{"formula": "indium zinc oxide (amorphous, 2 In per 1 Zn)", "case": "nearest metal to an H on metal at an O vacancy holding one H (charge +1)", "xc": "HSE06 ΔSCF on r2SCAN geometries", "remark": "not checked against measurements; a learned potential made the glass; without the cell's charged background, about 0.2 eV higher per unit of positive charge; some sites aren't minima in HSE06; some sites include a lasting rearrangement of the glass", "ΔE_B(In 3d) relative to the In average in the defect-free film (mean of 17 sites where the atom is In) [eV]": 0.08, "lowest In 3d binding energy shift among 17 In sites with respect to the In average in the defect-free film [eV]": -0.43, "shift in In 3d core-electron binding energy (ΔCEBE) from the In average of the film without defects, maximum of 17 indium sites [eV]": 0.60, "In 3d core-level shift (CLS) from the mean In 3d binding energy of the defect-free film, averaged over the 12 sites with 4 O and 1 H nearest neighbours [eV]": 0.18, "In 3d core-level shift (CLS) from the mean In 3d binding energy of the defect-free film, averaged over the 5 sites with 5 O and 1 H nearest neighbours [eV]": -0.14}
{"formula": "non-crystalline In₂O₃", "case": "In atom (neighbours O at 2.08, 2.11, 2.14 and 2.33 Å; H at 1.81 Å; nearest metal In at 3.28 Å; 1.81 Å from the defect) at an O vacancy holding two H (charge 0; as two H on metals; the missing O was bonded to 4 In; nearest metals In at 2.0 Å, In at 2.2 Å, In at 2.3 Å, In at 2.4 Å and In at 3.3 Å)", "xc": "r2SCAN ΔSCF", "remark": "not checked against measurements; a learned potential made the glass", "In 3d BE shift vs. mean In BE of the defect-free film [eV]": -0.15}
{"formula": "amorphous In-Ga-Zn oxide (In:Ga:Zn = 3:1:1)", "case": "In atom (neighbours O at 2.06, 2.08, 2.29 and 2.35 Å; H at 1.75 Å; nearest metal Zn at 3.14 Å; 1.75 Å from the defect) at an O vacancy holding one H (charge -1; as H on metal; the missing O was bonded to 4 In; nearest metals In at 2.1 Å, In at 2.1 Å, In at 2.5 Å, In at 2.6 Å and In at 2.8 Å)", "xc": "HSE06 ΔSCF on r2SCAN geometries", "remark": "not checked against measurements; a learned potential made the glass; it may ionize in a larger cell; metals trap two of the electrons, and in HSE06 such forms are almost never as stable as charge +1; without the cell's charged background, about 0.2 eV higher per unit of positive charge", "In 3d BE shift vs. mean In BE of the defect-free film [eV]": -0.03}
{"formula": "amorphous In-Ga-Zn oxide (In:Ga:Zn = 2:3:1)", "case": "In atom (with a share of the trapped electrons; neighbours O at 2.14, 2.16, 2.17 and 2.28 Å; nearest metal In at 2.95 Å; 1.53 Å from the defect) at an O vacancy with one H 3.4 Å away (charge -1; as H on metal; the missing O was bonded to 2 In, 1 Ga and 1 Zn; the metals nearest to the vacant site are In at 1.5 Å, In at 1.8 Å, In at 2.6 Å, In at 2.8 Å and Ga at 3.4 Å)", "xc": "HSE06 ΔSCF on r2SCAN geometries", "remark": "not checked against measurements; a learned potential made the glass; metals trap two of the electrons, and in HSE06 such forms are almost never as stable as charge +1; without the cell's charged background, about 0.2 eV higher per unit of positive charge", "In 3d BE shift vs. mean In BE of the defect-free film [eV]": -0.31}
{"formula": "a-InGaZnO₄ obtained at a quenching rate of 3 K ps⁻¹", "case": "In atom (with a share of the trapped electrons; neighbours O at 2.06, 2.21, 2.41 and 2.42 Å; nearest metal In at 2.85 Å; 2.13 Å from the defect) at an O vacancy with one H 2.1 Å away (charge -1; as H on metal; the missing O was bonded to 2 In, 1 Ga and 1 Zn; the metals nearest to the vacant site are In at 1.3 Å, In at 2.1 Å, Ga at 2.3 Å, Zn at 2.7 Å and Ga at 3.4 Å)", "xc": "LAK ΔSCF on r2SCAN geometries", "remark": "not checked against measurements; a learned potential made the glass; metals trap two of the electrons, and in HSE06 such forms are almost never as stable as charge +1; without the cell's charged background, about 0.2 eV higher per unit of positive charge", "In 3d BE shift vs. mean In BE of the defect-free film [eV]": -0.28}
{"formula": "amorphous In-Ga-Zn oxide (In:Ga:Zn = 1:3:6)", "case": "In atom (neighbours O at 2.11, 2.16, 2.17, 2.17 and 2.30 Å; H at 1.82 Å; nearest metal Zn at 3.16 Å; 1.82 Å from the defect) at interstitial H (charge -1; as H on metal; nearest metals In at 1.8 Å, Zn at 1.9 Å, Zn at 2.5 Å, Zn at 3.0 Å and Zn at 3.0 Å)", "xc": "r2SCAN ΔSCF", "remark": "not checked against measurements; a learned potential made the glass; usually not the lowest form at this charge; without the cell's charged background, about 0.2 eV higher per unit of positive charge", "In 3d BE shift vs. mean In BE of the defect-free film [eV]": -0.67}
{"formula": "indium gallium oxide (amorphous, 1 In per 1 Ga)", "case": "In atom (neighbours O at 2.05, 2.14, 2.20 and 2.42 Å; H at 1.74 Å; nearest metal Ga at 3.24 Å; 1.74 Å from the defect) at an O vacancy with one H 2.1 Å away (charge -1; as H on metal; the missing O was bonded to 2 In and 1 Ga; the metals nearest to the vacant site are Ga at 1.6 Å, In at 2.0 Å, In at 2.2 Å, In at 3.7 Å and Ga at 3.7 Å)", "xc": "r2SCAN ΔSCF", "remark": "not checked against measurements; a learned potential made the glass; it may ionize in a larger cell; metals trap two of the electrons, and in HSE06 such forms are almost never as stable as charge +1; without the cell's charged background, about 0.2 eV higher per unit of positive charge", "In 3d BE shift vs. mean In BE of the defect-free film [eV]": -0.11}
{"formula": "indium gallium oxide (amorphous, 2 In per 1 Ga)", "case": "In atom (with a share of the trapped electrons; neighbours O at 2.12, 2.16, 2.24 and 2.29 Å; nearest metal In at 3.07 Å; 1.69 Å from the defect) at an O vacancy (charge 0; the missing O was bonded to 4 In; nearest metals In at 1.7 Å, In at 1.9 Å, In at 2.3 Å, In at 2.4 Å and Ga at 3.5 Å)", "xc": "r2SCAN ΔSCF", "remark": "not checked against measurements; a learned potential made the glass; it may ionize in a larger cell", "In 3d BE shift vs. mean In BE of the defect-free film [eV]": -0.13}